Relaxed structures from a DFT study of Sn on Ga's site at the As core of the Frank partial of vacancy type in GaAs (F-43m)

They can include metastable forms and reference structures, such as a clean host or a free molecule. Learned potentials proposed many of the starting structures, and made any amorphous part.

The defect in the dipole's cell (As308Ga307Sn, charge +1), relaxed in r2SCAN:
616
Lattice="21.3215 -21.2769 -1.8854 20.0624 21.2769 1.9412 0 0 16.0337" pbc="T T T"
As 23.969 -11.879 0.047
Ga 26.287 -11.044 0.025
As 26.289 -8.585 0.03
Ga 21.7 -7.757 0.05
Ga 28.534 -7.617 0.003
As 33.066 -7.451 0.032
Ga 14.804 -7.378 0.048
Ga 7.866 -6.616 0.041
Ga 35.271 -6.258 0.05
As 28.507 -5.207 0.019
As 14.823 -4.941 0.039
Ga 24.007 -4.543 0.04
As 7.91 -4.156 0.042
Ga 30.553 -3.883 0.031
As 35.277 -3.733 0.048
Ga 10.258 -3.521 0.001
Ga 3.361 -2.948 0.021
As 24.105 -2.108 0.04
Ga 29.542 -1.695 0.032
Ga 26.368 -1.218 0.021
As 3.52 -0.466 0.019
As 37.705 -0.354 0.046
As 19.107 -18.344 0.086
Ga 21.496 -17.584 0.088
As 21.585 -15.121 0.068
Ga 23.943 -14.344 0.055
Ga 16.948 -14.103 0.072
As 17.001 -11.637 0.065
Ga 19.348 -10.952 0.061
Ga 12.427 -10.372 0.058
As 19.377 -8.501 0.059
As 12.427 -7.908 0.05
As 21.705 -5.31 0.052
Ga 17.178 -4.326 0.059
Ga 37.637 -2.85 0.052
As 17.215 -1.904 0.064
Ga 19.542 -1.17 0.058
Ga 8.377 0.179 0.076
Sn 12.573 -0.635 0.182
Ga 14.991 2.149 0.233
As 12.629 1.862 0.944
Ga 9.462 7.576 1.794
As 7.353 6.192 1.945
As 14.09 7.664 1.927
As 9.527 10.035 1.876
As 16.306 11.032 1.949
Ga 11.68 11.335 1.913
Ga 27.455 -14.288 2.04
As 27.47 -11.785 2.042
Ga 29.681 -10.623 2.016
As 22.84 -8.591 2.049
As 29.756 -8.158 2.03
Ga 25.149 -7.77 2.036
Ga 31.887 -6.786 2.04
As 25.148 -5.318 2.039
Ga 27.405 -4.388 2.021
As 31.883 -4.27 2.037
As 4.494 -3.83 2.033
Ga 6.88 -3.153 2.041
Ga 34.053 -2.932 2.044
As 27.729 -1.956 2.025
Ga 22.99 -1.244 2.043
As 34.061 -0.305 2.036
Ga 4.778 0.317 2.037
Ga 38.955 0.453 2.043
Ga 31.876 0.995 2.026
As 22.991 1.184 2.045
Ga 25.299 1.96 2.028
As 4.962 2.819 2.012
As 32.156 3.48 2.017
Ga 7.371 3.615 2.022
Ga 34.543 4.031 2.019
As 25.304 4.369 2.019
As 18.541 4.532 2.049
Ga 27.651 4.939 2.016
Ga 20.83 5.314 2.027
As 34.652 6.519 2.008
As 27.725 7.374 2
As 20.847 7.752 1.992
Ga 30.108 7.877 2.002
Ga 23.162 8.494 1.993
Ga 16.337 8.592 1.964
As 30.122 10.336 1.992
As 23.188 10.935 1.978
Ga 25.528 11.622 1.983
Ga 18.612 11.875 1.962
As 25.562 14.066 1.972
As 18.637 14.329 1.952
Ga 20.978 15.114 1.961
As 21.047 17.571 1.953
As 22.675 -18.407 2.102
Ga 17.938 -17.493 2.088
As 25.115 -15.147 2.068
As 18.063 -15.014 2.074
Ga 20.426 -14.282 2.072
As 20.48 -11.818 2.062
As 13.541 -11.323 2.052
Ga 22.816 -11.05 2.051
Ga 15.899 -10.714 2.064
As 15.916 -8.261 2.062
As 8.959 -7.554 2.05
Ga 18.267 -7.623 2.06
Ga 11.314 -6.953 2.054
As 18.286 -5.184 2.062
As 11.314 -4.48 2.064
Ga 20.604 -4.452 2.055
Ga 13.721 -4.151 2.072
As 20.678 -2.014 2.055
Ga 16.144 -1.067 2.101
As 7.103 -0.642 2.072
As 16.265 1.327 2.117
Ga 18.532 2.103 2.072
Ga 13.988 5.27 2.137
As 13.79 -1.753 2.227
As 11.56 4.758 2.539
As 12.752 1.523 3.445
As 10.846 6.893 3.669
Ga 12.894 8.285 3.911
As 12.889 10.719 3.925
As 15.146 14.254 3.942
As 17.501 17.602 3.945
As 19.973 20.879 3.937
Ga 26.271 -11.04 4.045
Ga 12.441 -10.392 4.05
As 26.278 -8.579 4.046
As 12.45 -7.941 4.031
Ga 28.508 -7.582 4.025
As 33.071 -7.465 4.042
As 28.491 -5.182 4.036
Ga 24.012 -4.545 4.044
Ga 30.55 -3.881 4.039
As 35.275 -3.734 4.046
Ga 3.345 -2.955 4.029
As 24.108 -2.11 4.045
Ga 29.54 -1.693 4.017
Ga 26.372 -1.223 4.038
As 3.471 -0.472 4.009
As 37.702 -0.353 4.044
Ga 1.143 0.397 4
As 30.534 0.502 4.035
Ga 35.357 0.515 4.029
As 26.402 1.158 4.04
As 35.616 3.046 4.026
Ga 3.747 3.65 3.996
As 28.737 4.127 4.039
As 21.918 4.46 4.038
Ga 31.128 4.484 4.033
Ga 24.225 5.203 4.039
As 31.21 6.945 4.011
Ga 33.577 7.489 4.009
As 24.273 7.633 3.997
As 17.439 7.788 3.989
Ga 26.614 8.29 3.983
Ga 19.735 8.596 3.997
As 26.641 10.723 3.981
As 19.747 11.042 3.973
Ga 29.018 11.266 3.995
Ga 15.129 11.778 3.952
Ga 22.073 11.808 3.98
As 22.116 14.26 3.969
Ga 24.47 14.979 3.979
Ga 17.465 15.135 3.953
Ga 19.872 18.404 3.952
As 19.101 -18.344 4.098
Ga 21.49 -17.583 4.104
As 21.578 -15.12 4.082
Ga 23.934 -14.342 4.073
Ga 16.947 -14.11 4.075
As 23.958 -11.877 4.061
As 17.002 -11.644 4.063
Ga 19.35 -10.955 4.065
As 19.381 -8.504 4.06
Ga 21.704 -7.759 4.053
Ga 14.818 -7.38 4.082
Ga 7.86 -6.621 4.056
Ga 35.272 -6.26 4.055
As 21.711 -5.312 4.054
As 14.842 -4.944 4.098
Ga 17.193 -4.33 4.075
As 7.9 -4.153 4.064
Ga 37.634 -2.848 4.057
As 17.27 -1.909 4.089
Ga 19.58 -1.163 4.067
As 19.569 1.268 4.1
Ga 21.866 2.026 4.052
Ga 15.053 2.124 4.061
As 8.545 2.613 4.053
As 15.171 4.518 4.098
Ga 17.433 5.356 4.051
Ga 10.271 -3.63 4.172
Ga 12.676 -0.763 4.206
Ga 8.229 0.106 4.164
Ga 11.008 3.12 4.272
Ga 28.617 1.835 4.794
As 10.333 -1.224 4.853
Ga 9.552 7.322 5.796
As 9.596 9.875 5.833
As 7.344 6.143 5.905
As 13.992 7.534 5.945
Ga 11.68 11.311 5.927
As 27.485 -11.804 6.036
Ga 29.711 -10.669 5.956
As 29.769 -8.188 6.002
Ga 25.143 -7.763 6.049
Ga 31.885 -6.784 6.038
Ga 27.401 -4.379 6.043
As 31.883 -4.264 6.044
As 4.467 -3.842 6.04
As 27.743 -1.951 6.042
As 34.125 -0.334 6.045
Ga 4.654 0.335 6.032
Ga 31.936 0.874 6.035
Ga 25.229 1.921 6.035
As 4.946 2.819 6.002
As 32.154 3.416 6.025
Ga 7.374 3.59 6.031
Ga 34.529 4.021 6.026
As 25.345 4.351 6.025
Ga 27.676 5.071 6.02
Ga 20.81 5.301 6.042
As 34.65 6.509 6.013
As 27.711 7.469 6.007
As 20.857 7.742 5.997
Ga 30.11 7.891 6.01
Ga 16.248 8.524 5.983
Ga 23.169 8.493 5.999
As 30.131 10.344 6.001
As 23.188 10.932 5.986
As 16.28 10.986 5.962
Ga 25.533 11.6 5.991
Ga 18.589 11.851 5.973
As 25.562 14.049 5.985
As 18.623 14.311 5.961
Ga 20.965 15.103 5.969
As 21.034 17.562 5.961
As 22.683 -18.405 6.111
Ga 17.934 -17.491 6.099
As 25.132 -15.146 6.073
As 18.058 -15.011 6.085
Ga 20.419 -14.28 6.084
Ga 27.491 -14.314 6.051
As 20.475 -11.815 6.074
As 13.542 -11.332 6.059
Ga 22.809 -11.045 6.065
Ga 15.905 -10.741 6.071
As 22.836 -8.586 6.062
As 15.933 -8.298 6.066
As 8.972 -7.565 6.058
Ga 18.277 -7.636 6.067
Ga 11.362 -7.088 6.059
As 25.144 -5.312 6.053
As 18.302 -5.201 6.07
As 11.406 -4.663 6.074
Ga 20.614 -4.463 6.061
Ga 13.739 -4.005 6.097
Ga 6.839 -3.162 6.071
Ga 34.069 -2.947 6.051
As 20.689 -2.028 6.067
Ga 22.995 -1.254 6.053
Ga 16.2 -1.03 6.096
As 6.915 -0.635 6.098
Ga 38.94 0.453 6.054
As 22.951 1.173 6.052
Ga 18.395 2.113 6.09
As 18.51 4.54 6.074
Ga 13.89 5.085 6.084
As 13.849 -1.559 6.182
As 16.064 1.373 6.159
As 12.101 3.448 6.399
Ga 28.618 1.836 7.268
As 10.366 -1.206 7.419
As 10.703 6.858 7.851
Ga 12.821 8.202 7.942
As 12.87 10.667 7.937
As 19.961 20.881 7.949
Ga 26.285 -11.042 8.044
As 26.286 -8.583 8.048
Ga 28.532 -7.615 8.02
As 33.065 -7.452 8.048
As 28.503 -5.206 8.037
Ga 30.55 -3.885 8.049
Ga 10.288 -3.638 8.003
Ga 3.339 -2.952 8.042
Ga 29.541 -1.695 8.047
Ga 26.372 -1.218 8.039
As 3.445 -0.468 8.037
Ga 8.294 0.17 8.019
Ga 1.128 0.4 8.02
As 30.533 0.502 8.035
As 26.404 1.163 8.031
As 35.614 3.046 8.034
Ga 3.765 3.653 8.006
As 28.736 4.131 8.007
As 21.926 4.457 8.04
Ga 31.128 4.482 8.014
Ga 24.23 5.201 8.011
As 31.211 6.941 8.012
Ga 33.578 7.483 8.013
As 24.27 7.631 8.009
As 17.446 7.784 7.983
Ga 26.612 8.285 8.027
Ga 19.74 8.592 7.991
As 26.638 10.716 8.006
As 19.747 11.037 7.978
Ga 29.014 11.259 8.005
Ga 15.106 11.761 7.957
Ga 22.071 11.802 7.986
As 15.136 14.246 7.95
As 22.108 14.254 7.977
Ga 24.459 14.969 7.983
Ga 17.457 15.13 7.961
As 17.493 17.6 7.952
Ga 19.865 18.404 7.961
As 19.103 -18.343 8.105
Ga 21.492 -17.582 8.109
As 21.582 -15.118 8.087
Ga 23.94 -14.342 8.077
Ga 16.949 -14.106 8.09
As 23.967 -11.876 8.065
As 17.002 -11.642 8.083
Ga 19.349 -10.953 8.079
Ga 12.442 -10.429 8.072
As 19.379 -8.503 8.077
As 12.461 -7.987 8.065
Ga 21.702 -7.757 8.068
Ga 14.825 -7.401 8.06
Ga 7.867 -6.626 8.061
Ga 35.27 -6.259 8.067
As 21.708 -5.311 8.071
As 14.863 -4.971 8.056
Ga 24.009 -4.543 8.058
Ga 17.205 -4.335 8.072
As 7.913 -4.162 8.06
As 35.274 -3.733 8.065
Ga 37.633 -2.849 8.07
As 24.11 -2.108 8.06
As 17.283 -1.916 8.087
Ga 19.588 -1.17 8.075
As 37.701 -0.353 8.065
Ga 35.357 0.515 8.06
As 19.578 1.261 8.059
Ga 21.872 2.023 8.056
As 8.582 2.806 8.058
As 15.112 4.524 8.124
Ga 17.386 5.355 8.082
Ga 12.685 -0.608 8.171
Ga 10.717 4.343 8.184
Ga 14.947 2.119 8.257
As 12.604 1.734 8.926
Ga 9.465 7.567 9.806
As 14.091 7.66 9.944
As 9.529 10.029 9.892
Ga 11.679 11.333 9.93
Ga 29.681 -10.623 10.029
As 29.755 -8.158 10.045
Ga 11.344 -7.027 10.038
As 11.359 -4.589 10.03
Ga 27.404 -4.388 10.041
As 4.489 -3.833 10.041
As 27.728 -1.956 10.047
As 7.033 -0.628 10.031
Ga 4.738 0.32 10.011
Ga 31.876 0.994 10.044
Ga 25.3 1.959 10.046
As 4.958 2.82 10.024
As 32.156 3.478 10.035
Ga 7.382 3.593 10.049
Ga 34.543 4.03 10.037
As 25.303 4.367 10.036
Ga 27.65 4.934 10.032
Ga 20.828 5.312 10.041
As 7.357 6.18 9.957
As 34.651 6.516 10.025
As 27.723 7.368 10.016
As 20.845 7.749 10.008
Ga 30.106 7.868 10.018
Ga 23.16 8.491 10.009
Ga 16.335 8.589 9.98
As 30.124 10.325 10.01
As 23.185 10.932 9.994
As 16.304 11.03 9.966
Ga 25.526 11.617 9.999
Ga 18.609 11.872 9.978
As 25.562 14.06 9.99
As 18.631 14.325 9.969
Ga 20.971 15.11 9.978
As 21.031 17.566 9.97
As 22.68 -18.408 10.118
Ga 17.938 -17.493 10.108
As 25.118 -15.149 10.085
As 18.062 -15.014 10.095
Ga 20.425 -14.282 10.093
Ga 27.46 -14.294 10.053
As 20.478 -11.817 10.083
As 27.471 -11.788 10.056
As 13.544 -11.336 10.084
Ga 22.815 -11.049 10.071
Ga 15.902 -10.721 10.085
As 22.839 -8.59 10.07
As 15.922 -8.271 10.083
Ga 25.147 -7.77 10.055
As 8.966 -7.562 10.066
Ga 18.271 -7.626 10.081
Ga 31.886 -6.786 10.056
As 25.146 -5.317 10.06
As 18.292 -5.188 10.088
Ga 20.609 -4.454 10.077
As 31.882 -4.269 10.055
Ga 13.743 -4.125 10.051
Ga 6.872 -3.141 10.052
Ga 34.053 -2.931 10.062
As 20.691 -2.016 10.083
As 13.798 -1.732 10.069
Ga 23 -1.244 10.067
Ga 16.14 -1.085 10.077
As 34.063 -0.304 10.055
Ga 38.948 0.454 10.068
As 22.992 1.184 10.063
As 16.267 1.314 10.122
Ga 18.527 2.1 10.082
As 18.54 4.529 10.063
Ga 13.989 5.265 10.149
As 11.571 4.744 10.57
As 10.298 -1.25 11.228
As 12.768 1.499 11.435
As 10.847 6.885 11.683
Ga 12.892 8.281 11.924
As 12.889 10.716 11.941
Ga 28.509 -7.582 12.041
Ga 10.262 -3.545 12
Ga 3.353 -2.953 12.042
Ga 29.539 -1.694 12.034
Ga 12.548 -0.836 11.993
As 3.492 -0.471 12.024
Ga 1.16 0.395 12.021
As 35.616 3.047 12.046
Ga 3.754 3.647 12.013
As 31.21 6.942 12.029
Ga 33.579 7.48 12.033
As 24.271 7.631 12.014
As 17.439 7.787 12.005
Ga 26.613 8.285 11.999
Ga 19.735 8.594 12.013
As 26.639 10.718 11.997
As 19.746 11.04 11.99
Ga 29.016 11.26 12.009
Ga 15.128 11.776 11.968
Ga 22.072 11.806 11.996
As 15.144 14.253 11.959
As 22.113 14.258 11.985
Ga 24.466 14.979 11.992
Ga 17.463 15.134 11.97
As 17.497 17.602 11.962
Ga 19.867 18.404 11.972
As 19.962 20.88 11.967
As 19.106 -18.344 12.116
Ga 21.497 -17.587 12.121
As 21.582 -15.122 12.1
Ga 23.938 -14.345 12.09
Ga 16.947 -14.108 12.096
As 23.96 -11.879 12.079
As 17 -11.642 12.088
Ga 19.349 -10.954 12.086
Ga 26.273 -11.042 12.06
Ga 12.441 -10.387 12.078
As 26.279 -8.581 12.062
As 19.378 -8.502 12.084
As 12.443 -7.935 12.061
Ga 21.703 -7.759 12.075
As 33.071 -7.465 12.058
Ga 14.813 -7.374 12.091
Ga 7.862 -6.61 12.068
Ga 35.272 -6.26 12.072
As 21.708 -5.312 12.079
As 28.492 -5.183 12.053
As 14.83 -4.938 12.095
Ga 24.011 -4.545 12.066
Ga 17.184 -4.329 12.093
As 7.9 -4.147 12.071
Ga 30.551 -3.881 12.058
As 35.276 -3.734 12.064
Ga 37.635 -2.848 12.077
As 24.106 -2.11 12.072
As 17.252 -1.908 12.089
Ga 19.567 -1.165 12.082
Ga 26.37 -1.224 12.061
As 37.704 -0.353 12.069
Ga 8.355 0.029 12.068
As 30.533 0.502 12.053
Ga 35.358 0.516 12.051
As 26.401 1.157 12.059
As 19.562 1.267 12.114
Ga 21.863 2.023 12.068
Ga 15.047 2.12 12.055
As 8.557 2.579 12.059
As 28.736 4.126 12.056
As 15.175 4.514 12.109
As 21.915 4.458 12.053
Ga 31.127 4.482 12.051
Ga 24.224 5.2 12.055
Ga 17.434 5.355 12.065
Ga 11.02 3.072 12.274
Ga 28.616 1.834 12.814
Ga 9.548 7.326 13.802
As 9.595 9.878 13.847
As 7.349 6.137 13.916
Ga 11.68 11.311 13.942
Ga 29.711 -10.668 13.971
As 29.77 -8.188 14.018
As 11.328 -4.542 14.037
As 13.77 -1.573 14.032
Ga 4.748 0.312 14.024
As 4.965 2.809 14.011
As 32.154 3.416 14.044
Ga 7.389 3.576 14.028
Ga 34.529 4.021 14.048
As 25.343 4.35 14.042
Ga 27.675 5.07 14.038
As 34.649 6.511 14.039
As 13.992 7.532 13.96
As 27.71 7.47 14.024
As 20.857 7.741 14.015
Ga 30.111 7.891 14.027
Ga 16.248 8.523 13.998
Ga 23.17 8.492 14.016
As 30.129 10.346 14.018
As 23.188 10.933 14.002
As 16.28 10.985 13.978
Ga 25.534 11.602 14.006
Ga 18.59 11.851 13.99
As 25.563 14.051 13.996
As 18.624 14.312 13.978
Ga 20.967 15.104 13.986
As 21.039 17.564 13.976
As 22.696 -18.408 14.126
Ga 17.937 -17.492 14.115
As 25.139 -15.154 14.088
As 18.06 -15.011 14.103
Ga 20.422 -14.281 14.1
Ga 27.495 -14.316 14.06
As 20.476 -11.816 14.091
As 27.487 -11.806 14.051
As 13.535 -11.314 14.091
Ga 22.811 -11.047 14.082
Ga 15.9 -10.729 14.092
As 22.837 -8.587 14.08
As 15.919 -8.282 14.089
Ga 25.145 -7.765 14.066
Ga 18.267 -7.631 14.089
As 8.97 -7.55 14.071
Ga 11.343 -6.987 14.055
Ga 31.886 -6.785 14.054
As 25.146 -5.313 14.071
As 18.285 -5.194 14.094
Ga 20.602 -4.461 14.082
Ga 27.402 -4.38 14.06
As 31.885 -4.266 14.061
Ga 13.693 -4.023 14.084
As 4.488 -3.831 14.051
Ga 6.866 -3.13 14.081
Ga 34.07 -2.947 14.069
As 20.665 -2.026 14.09
As 27.743 -1.952 14.061
Ga 22.978 -1.255 14.074
Ga 16.142 -1.034 14.075
As 7.04 -0.62 14.091
As 34.124 -0.334 14.063
Ga 38.955 0.453 14.076
Ga 31.935 0.874 14.054
As 22.946 1.173 14.069
Ga 25.226 1.919 14.052
Ga 18.388 2.108 14.104
As 18.508 4.537 14.09
Ga 13.896 5.082 14.094
Ga 20.81 5.298 14.059
As 16.05 1.371 14.161
As 12.099 3.456 14.414
As 10.251 -1.182 15.314
Ga 28.616 1.837 15.287
As 10.693 6.876 15.865
Ga 1.178 0.394 16.037
As 26.402 1.162 16.048
Ga 3.778 3.643 16.014
As 28.735 4.133 16.025
Ga 31.128 4.484 16.031
Ga 24.23 5.202 16.029
As 31.21 6.946 16.031
Ga 33.575 7.495 16.037
As 24.272 7.633 16.026
As 17.451 7.793 16
Ga 12.823 8.204 15.956
Ga 26.614 8.29 16.045
Ga 19.745 8.597 16.008
As 12.871 10.668 15.953
As 26.641 10.724 16.023
As 19.751 11.042 15.995
Ga 29.018 11.271 16.02
Ga 15.107 11.762 15.973
Ga 22.076 11.808 16.003
As 15.138 14.247 15.967
As 22.116 14.26 15.992
Ga 24.468 14.981 15.996
Ga 17.46 15.132 15.978
As 17.5 17.602 15.97
Ga 19.875 18.404 15.979
As 19.984 20.881 15.973
As 30.531 0.503 16.053
Ga 35.359 0.515 16.076
As 19.568 1.262 16.077
Ga 21.866 2.021 16.074
As 8.583 2.825 16.08
As 35.616 3.045 16.052
As 15.122 4.548 16.14
As 21.924 4.457 16.058
Ga 17.399 5.365 16.1
Ga 10.692 4.371 16.176
